First-principles data

NiRuCa2Ge2 (P-4m2) by PBEsol → electronic density of states near the Fermi level (within about 0.4 eV) 0.615 states/eV per atom
rock-salt InP (Fm-3m), substitutional Zr impurity at the In site, sublattice concentration 1/16 by SCAN+rVV10 → electronic density of states near the Fermi level (within about 0.4 eV) 0.410 states/eV per atom
GeSi12C3 (Cm), B substituting for C (site 1 of 3), 1 in 6 by HISS+SOC → electronic density of states near the Fermi level (within about 0.4 eV) 0.054 states/eV per atom
Bi3Zr4 (I-43d), substitutional Sb impurity at the Bi site, sublattice concentration 1/12 by TM → electronic density of states near the Fermi level (within about 0.4 eV) 0.785 states/eV per atom
AuCu3-type Pb3U (Pm-3m) by PBEsol (remark: not the ground state) → electronic density of states near the Fermi level (within about 0.4 eV) 2.034 states/eV per atom, DOS spin polarization near E_F 62.97 %, largest local spin magnetic moment μ_spin 2.252 μ_B; vs lab value: ordered moment 1.7 μB (AuCu3 type, for U, neutron diffraction or Mössbauer)
Sr2ZnGa3Al4 (P-4m2), Hg substituting for Ga (4-fold site), 1 in 12 by PBEsol → electronic density of states near the Fermi level (within about 0.4 eV) 0.262 states/eV per atom
Ni3RhCa2Sb4 (C222), substitutional Fe impurity at the Ni site (4-fold site), sublattice concentration 1/9 by HSE03 → electronic density of states near the Fermi level (within about 0.4 eV) 0.420 states/eV per atom, DOS spin polarization near E_F 1.40 %, cell spin magnetic moment 3.21 μ_B, largest local spin magnetic moment μ_spin 3.166 μ_B
Sn3Zn5Sr2 (P4mm), neutral Sr-site vacancy (next to 4 Sn and 12 Zn), cell size N_atoms = 30 by r2SCAN → electronic density of states near the Fermi level (within about 0.4 eV) 0.292 states/eV per atom
pyrochlore iridate Ir2Y2O7, substitutional In impurity at the Ir site, sublattice concentration 1/8 by PBEsol → electronic density of states near the Fermi level (within about 0.4 eV) 0.427 states/eV per atom
AlCu2Pt (I-4m2) by mBEEF → electronic density of states near the Fermi level (within about 0.4 eV) 0.330 states/eV per atom
BiPd6Zr (P4/mmm), neutral Zr antisite on the Pd site (next to 8 Pd and 4 Zr), cell size N_atoms = 32 by HSE06 → electronic density of states near the Fermi level (within about 0.4 eV) 0.434 states/eV per atom
NiRhSi2 (P4mm), substitutional Sb impurity at the Si site (next to 4 Ni, 2 Rh and 4 Si), sublattice concentration 1/16 by HSE06 → electronic density of states near the Fermi level (within about 0.4 eV) 0.217 states/eV per atom
Bi3Pd12Cr (P4/mmm) by r2SCAN → electronic density of states near the Fermi level (within about 0.4 eV) 0.575 states/eV per atom, DOS spin polarization near E_F 29.12 %, largest local spin magnetic moment μ_spin 3.684 μ_B
GaFeGe (Fddd), substitutional Sn impurity at the Ge site, x_Sn = 6.25% by r2SCAN → electronic density of states near the Fermi level (within about 0.4 eV) 0.441 states/eV per atom, DOS spin polarization near E_F -13.81 %, cell spin magnetic moment 24.3 μ_B, largest local spin magnetic moment μ_spin 1.859 μ_B
Co9WTa2 (P-3m1) by r2SCAN → electronic density of states near the Fermi level (within about 0.4 eV) 0.771 states/eV per atom
Ga7Cu2Y3 (R-3m), neutral B interstitial, cell size N_atoms = 48 by SOGGA → electronic density of states near the Fermi level (within about 0.4 eV) 0.334 states/eV per atom
MnCoGe (P63/mmc), Rh substituting for Co, 1 in 12 by r2SCAN → electronic density of states near the Fermi level (within about 0.4 eV) 0.460 states/eV per atom, DOS spin polarization near E_F -7.82 %, cell spin magnetic moment 51.86 μ_B, largest local spin magnetic moment μ_spin 3.696 μ_B
PdZrAs (P31m), neutral As self-interstitial, cell size N_atoms = 27 by PBEsol → electronic density of states near the Fermi level (within about 0.4 eV) 0.477 states/eV per atom
CoLaC (P42/mmc), neutral Co-site vacancy, cell size N_atoms = 24 by LDA → electronic density of states near the Fermi level (within about 0.4 eV) 0.703 states/eV per atom
ZnCuPt2 (P4/mmm), substitutional Li impurity at the Cu site, sublattice concentration 1/8 by PBEsol → electronic density of states near the Fermi level (within about 0.4 eV) 0.533 states/eV per atom
La2Pd4InAl (P-3m1), Cd substituting for In, 1 in 4 by OFR2 → electronic density of states near the Fermi level (within about 0.4 eV) 0.531 states/eV per atom
hcp Ru (P63/mmc) by r2SCAN → electronic density of states near the Fermi level (within about 0.4 eV) 0.790 states/eV per atom
Ru4Hf3Ge (Pmmm) by TM → electronic density of states near the Fermi level (within about 0.4 eV) 0.246 states/eV per atom
ordered Sc1.5Al0.5N (P63/mmc), substitutional As impurity at the N site, sublattice concentration 1/16 by vdW-DF2 → electronic density of states near the Fermi level (within about 0.4 eV) 0.375 states/eV per atom
Sn7Cu2Sr3 (P2/m) by MGGAC → electronic density of states near the Fermi level (within about 0.4 eV) 0.374 states/eV per atom
AuCu4Sn (F-43m), Si substituting for Sn, 1 in 4 by r²SCAN-L → electronic density of states near the Fermi level (within about 0.4 eV) 0.341 states/eV per atom
Ca2Sr8B6PN11 (P4mm) by r2SCAN → electronic density of states near the Fermi level (within about 0.4 eV) 0.282 states/eV per atom
V5P3 (P63/mcm), neutral V vacancy (15-fold site), 32-atom cell by OFR2 → electronic density of states near the Fermi level (within about 0.4 eV) 0.849 states/eV per atom
Ga6Ni4La (P-6m2) by HSE06 → electronic density of states near the Fermi level (within about 0.4 eV) 0.324 states/eV per atom
In3As2Sb (P-3m1), neutral In antisite on the As site, cell size N_atoms = 24 by mBEEF → electronic density of states near the Fermi level (within about 0.4 eV) 0.450 states/eV per atom
PdPt4MgSb (P4/mmm) by MVS → electronic density of states near the Fermi level (within about 0.4 eV) 0.347 states/eV per atom
Ta2Hf2C3 (P-1), neutral C self-interstitial, cell size N_atoms = 35 by r2SCAN → electronic density of states near the Fermi level (within about 0.4 eV) 0.255 states/eV per atom